Calculated properties

Compound & Space group & System & Functional & Remark & Result \\
\hline
amorphous Ta2O5 with 4.7 OH per 100 Å² of surface & - & reaction O-H* + HfCp(OMe)3 → O-Hf(OMe)3* + CpH (HfCp(OMe)3 = (cyclopentadienyl)trimethoxohafnium), 1.27 nm² cell & r2SCAN+rVV10 & this method missed its lab check on barriers; includes a rearrangement of the surface; one patch of a glass that a learned potential made; the slab has a lower form & activation barrier from the adsorbed state 1.12 eV \\
porous organosilica glass (SiCOH) with Me/Si = 2/3 (simulation cell: Si27C18O45H54) & - & one Ne atom, at one cell's bottleneck, centred 2.69 Å from the nearest atom of the undisturbed glass, closest contact Ne to H 2.71 Å & r2SCAN on r2SCAN+rVV10 geometries & not checked against measurements; the glass is a bond-switching model; a lower path may be missing; the top is approximate, as no saddle converged & percolation barrier for permeation through the glass, measured from the free gas -0.02 eV; migration barrier from the lowest-energy site to the highest saddle point on the most favorable path through the glass 0.03 eV \\
β-gallium(III) oxide & - & Cr_Ga center, charge +1, spin 1, on the Ga site with 6 O at a mean 2.00 Å, about Cs symmetry, nucleus: Ga with 4 O at 1.82 to 1.89 Å, 3.32 Å from the atom with the most spin, mean of 2 alike & DD-PBE0 on HSE06 geometries & - & nuclear quadrupole coupling constant (NQCC) of gallium-69 23.5 MHz; net spin within the atom's Voronoi cell 0.003 electrons \\
interstitial Ni in a-SiN:H with 20 at.% H & - & charge +3, mean over cells' lowest sites & r²SCAN & the glass is a bond-switching model; charge or spin leaves the guest in some cells; the guest binds to a flaw of the glass in some cells & Bader charge of Ni 0.94 e; net spin moment 1 μ_B \\
rutile titania & P4_2/mnm & vanadium incorporated on the titanium sublattice & DD-RSH-CAM & a charge may not be stable; this method missed its lab check on levels & ZPL (h⁺ capture at q = -1) 2.09 eV; dFC (hole capture, initial charge state -1) 1.01 eV; mean phonon energy Eph for capture of a hole by the -1 charge state 83 meV; HR factor S, lower limit (h⁺ capture, charge state -1) 12.2; classical hole capture barrier (q = -1) 0.29 eV; peak photon energy emitted if hole capture by the -1 charge state is radiative 1.08 eV \\
aluminum–niobium neutral-atom pair in isolation & - & lowest electronic state found, spin-unrestricted & scalar-relativistic ωB97M-V & unlike r2SCAN's & excess of α over β electrons at an interatomic distance of 2 Å 4 \\
PtPb3Bi & P4_2/mnm & r2SCAN structure & PBEsol & without dispersion, so weakly bound layers or chains may lie too far apart & ballistic-limit conductance per cross-sectional area, current crossing the (001) plane 0.433 ×10¹⁵ S/m²; ballistic-limit conductance per cross-sectional area, current crossing the (100) plane 0.287 ×10¹⁵ S/m²; ballistic-limit conductance per cross-sectional area, current crossing the (110) plane 0.284 ×10¹⁵ S/m²; ballistic-limit conductance per cross-sectional area, current crossing the (101) plane 0.424 ×10¹⁵ S/m²; ballistic-limit conductance per cross-sectional area, current crossing the (111) plane 0.413 ×10¹⁵ S/m² \\
Ti5Si3 (pentatitanium trisilicide) & P6_3/mcm & 0.2 at.% excess Si & PBEsol + transition-state theory with r2SCAN vibrations & the same calculation in r2SCAN missed its lab check on diffusion in compounds; a lower path may exist & activation energy for net-transport (non-tracer) diffusion of Si in the basal plane at 300 °C 4.60 eV; base-10 logarithm of the in-plane (basal) diffusion coefficient of Si for net transport rather than tracer motion, in cm²/s, at 100 °C -62.6; base-10 logarithm of the in-plane (basal) diffusion coefficient of Si for net transport rather than tracer motion, in cm²/s, at 300 °C -41.0; base-10 logarithm of the in-plane (basal) diffusion coefficient of Si for net transport rather than tracer motion, in cm²/s, at 400 °C -34.9 \\
vacuum-separated HfO2 (001) slab containing 6 cation planes and constructed from the non-centrosymmetric orthorhombic structure (space group Pca2_1) & - & polar axis c, with 1 × (F⁻ added on the positive face and O replaced by F on the negative face) per 26 Å² cell & r2SCAN+rVV10 & not checked against measurements & relaxation of the metal-layer spacing d_1,2 compared with the bulk crystal (first layer on the positive side of the polarization) -5.5 %; relaxation of the metal-layer spacing d_2,3 compared with the bulk crystal (first layer on the positive side of the polarization) -0.7 %; relaxation of the metal-layer spacing d_3,4 compared with the bulk crystal (first layer on the positive side of the polarization) -0.6 %; relaxation of the metal-layer spacing d_4,5 compared with the bulk crystal (first layer on the positive side of the polarization) 0.4 %; relaxation of the metal-layer spacing d_5,6 compared with the bulk crystal (first layer on the positive side of the polarization) -1.0 % \\
amorphous Si3N4 with 4.3 NH2 and 4.3 NH per nm² & - & reaction N-H* + HfCp(NMe2)3 → N-Hf(C5H5)(NMe2)2* + HNMe2 (HfCp(NMe2)3 = (cyclopentadienyl)tris(dimethylamido)hafnium) at a full inhibitor layer of 1,2,4-triazole (bound by triazole + NH2* → C2H2N3* + NH3; 3.4 per nm²), less one molecule per cell,, 1.16 nm² cell & optB88-vdW//r2SCAN+rVV10 & not checked against measurements; a lower path may exist; an unconfirmed saddle; its edge-sharing tetrahedra may be unusually reactive; one patch of a glass that a learned potential made; the slab has a lower form & apparent activation energy relative to the separated reactants 0.06 eV; activation barrier from the adsorbed state 1.48 eV; increase in TS energy caused by the inhibitor, relative to the uninhibited surface, each at its best site 0.67 eV \\
W & Im-3m & free-standing 0.44 nm diameter [100] nanowire, 3 atoms per repeat, 300 K, current along the wire & r²SCAN & not checked against measurements; magnetic here, unlike the bulk, perhaps spuriously; very sensitive to the Fermi level & conductance in the ballistic limit (Fermi energy shifted by -0.2 eV) 2.08 G₀; conductance in the ballistic limit (Fermi energy shifted by -0.1 eV) 1.20 G₀; conductance in the ballistic limit (Fermi energy shifted by +0.1 eV) 2.00 G₀; conductance in the ballistic limit (Fermi energy shifted by +0.2 eV) 2.88 G₀ \\
ZrCl3 + Cl⁺ + 2e⁻ channel in the electron ionization of gas-phase ZrCl4 & - & - & B2GP-PLYP-D3(BJ)//ωB97X-D3(BJ) & not checked against measurements & thermodynamic threshold energy at 0 K 17.82 eV \\
the reactant complex of the gas-phase ligand exchange Nb((CH3)3CN)(N(CH3)2)3 + BH3 → NbH((CH3)3CN)(N(CH3)2)2 + BH2N(CH3)2 & - & singlet & ωB97X-D3(BJ) & - & boron–nitrogen distance for the bond that the reaction forms 3.39 Å; Mayer bond index of the B-N bond that the reaction creates 0.00 \\
Si(100)-(2×1), with one OH and one H on each dimer, and every OH on the same side of the row & - & etch step (*Si)2(*SiH)Si(OH) + H2O(g) + H2O(g) → (*Si)(*SiH)Si(OH)2 + *SiH + H2O(g) (H2O breaking the Si-Si back bond, with a second H2O as the proton's relay), 1.18 nm² cell & ωB97M-V//r2SCAN+rVV10 with a CCSD(T) cluster correction & not checked against measurements; a better way to the gas may need less & energy of the desorbed gaseous product relative to its adsorbed state 0.54 eV \\
polar orthorhombic (Pca21) Hf0.5Zr0.5O2 with Lu on 6.25% of the cation sites and compensating vacancies on 1.56% of the O sites & - & (111) film at 0% biaxial strain, one quasi-random Hf15Zr15Lu2O63 cell & LDA & not checked against measurements & mean static dielectric constant at fixed strain 22.6; static dielectric constant perpendicular to the film plane at constant strain 22.3; mean electronic dielectric constant 5.25; static dielectric constant along the long a axis at fixed strain 19.8; b-axis static k value at fixed strain 24.2; ε33^S (static, polar axis c) 23.7 \\
amorphous In-Ga-Zn oxide (In:Ga:Zn = 1:2:1) & - & O atom (neighbours Ga at 1.80 Å (which has 3 O), Ga at 1.80 Å (4 O); 2.93 Å from the defect) at an O vacancy (charge +1; the missing O was bonded to 3 Ga; nearest metals Ga at 1.8 Å, Ga at 1.8 Å, Ga at 2.4 Å, Ga at 3.3 Å and Zn at 3.4 Å) & r²SCAN & a learned potential made the glass; this form is never the stable one in HSE06 & integrated s spin density within the atom's PAW sphere 0.006 electrons; α minus β p-electron population in the atom's PAW sphere 0.101 electrons \\
reaction MoOCl4* + B* → MoOCl3* + BCl* on Mo(110) precovered with 23.2 B per nm² & - & 1.12 nm² cell & RPBE//rev-vdW-DF2 & the barrier may be too high, as the path starts above the reactants' lowest state; DFT didn't follow the whole path & Ea,rev (from separately adsorbed products) 2.84 eV \\
GaF3(01-12) at its fivefold site & - & ligand transfer F* + Si(CH3)4 → CH3* + SiF(CH3)3, which hands CH3 to a top Ga atom (originally bonded to 5 F), 2.01 nm² cell & RPBE//r2SCAN+rVV10 & r2SCAN+rVV10 missed its lab check on barriers & activation energy from the adsorbed state 0.79 eV; ETS relative to the separated reactants 0.87 eV; reverse activation barrier relative to the adsorbed products 1.07 eV; largest cumulative energy rise from any state to a later one on the reaction and desorption pathway 0.87 eV \\
InGaZnO4 (IGZO) & P2/m & V_Zn-V_Zn complex, Ga and Zn ordered in rows, charge -1, spin 1/2, about C1 symmetry, nucleus: O with 1 O at 1.31 Å and 1 Ga at 2.00 Å, 1.31 Å from the atom with the most spin & HSE06 & - & net p-electron spin within the atom's projector augmented-wave sphere 0.385 electrons \\
otherwise hydrogen-covered silicon (001)-(2×1) surface & - & reaction SiH3Cl(g) → SiH3* + Cl* (dissociative adsorption; SiH3 goes to the Ge atom and Cl to the Si atom) at the two atoms of one dimer (bare Si and bare Ge), 2.36 nm² cell & ωB97M-V//r2SCAN+rVV10 with a CCSD(T) cluster correction & r2SCAN+rVV10 missed its lab check on barriers & activation energy from the adsorbed state 0.29 eV; TS energy vs. separated reactants -0.17 eV; reverse activation energy 2.09 eV; overall barrier height, largest energy difference between any state and a later, higher one 0.29 eV \\
bare Ir(111) & - & C atom (bonded to H, 2 C and Hf; one of 5 alike) of intact adsorbed HfCp(NMe2)3, coverage 0.98 per nm² & r2SCAN+rVV10 & - & carbon–hydrogen bond length 1.08 Å; length of the shortest carbon–carbon bond 1.40 Å; longest C-C bond distance 1.42 Å; carbon–hafnium bond length 2.63 Å; vertical offset Δz from the highest non-H atom of the pre-adsorption surface 5.1 Å \\
PtCl2(CO)···N2H4 precursor complex on the gas-phase oxidative-addition pathway to Pt(NH2)2Cl2(CO) & - & singlet & ωB97M-V//ωB97X-D3(BJ) & not checked against measurements & relative enthalpy at 298 K (vs. separated reactants) -216.2 kJ/mol \\
product complex of the gas-phase silylation Ru(EtCp)(dmpd) + SiH4 → Ru(SiH3)(dmpd) + EtCpH & - & singlet; EtCpH: 1-ethylcyclopentadiene, dmpd: 2,4-dimethylpentadienyl & ωB97X-D3(BJ) & - & hydrogen–carbon distance for the bond that the reaction forms 1.10 Å; Mayer bond index of the H-C bond that the reaction creates 0.94 \\
wurtzite-type AlN with magnesium substituted on 4.17% and titanium on 4.17% of the cation sites & - & stress-free, one quasi-random Al44Mg2Ti2N48 cell, single domain & r2SCAN+rVV10 & - & frozen-ion piezoelectric stress coefficient e33 -0.47 C/m²; internal-strain part of the piezoelectric stress constant e33 2.07 C/m²; C33 at fixed internal atomic coordinates 453 GPa \\